PBE gives Sr$_2$PdO$_3$ (#71) ((100) biaxial strain, ε = +1.5%) (remark: without LO-TO splitting) an ω$_{max}$(Γ) of 536 cm-1.